- niobium hafnium oxide (Nb$_{2}$HfO$_{6}$) (space group C2/c, monoclinic): r²SCAN average DOS within approximately ±0.4 eV of the Fermi level 0.155 states/eV per atom
- BaCaBiBr (space group R-3m): HSE06 calculated band gap 2.46 eV
- intermetallic Ba$_{2}$Mg$_{4}$GaSn$_{3}$ (space group P$\bar{4}$m2, tetragonal), +1.5% uniaxial strain parallel to [001]: LDA average DOS within approximately ±0.2 eV of the Fermi level 0.376 states/eV per atom
- C$_{3}$H$_{12}$AlN (space group R3m, rhombohedral): GW (G0W0 from HSE06) calculated band gap 9.17 eV
- C$_{2}$Hf$_{3}$N$_{3}$V$_{2}$ (space group R3m, rhombohedral): MACE-MPA-0 (machine-learned potential) heat of formation -1.23 eV atom⁻¹
- potassium sodium zinc fluoride (K$_{2}$NaZnF$_{6}$) (space group I4/m, tetragonal): HSE06 calculated band gap 0.00 eV
- Ag$_{2}$MnO$_{6}$Se (space group R3, rhombohedral), all spins aligned parallel: MVS magnetic moment 0.30 μB per atom
- intermetallic IrCo$_{2}$ (space group P$\bar{3}$m1, trigonal), ε$_{biax}$ = +2.4% in the (0001) plane, all other strains zero: GGA-PBEsol magnetic moment 0.00 μB per atom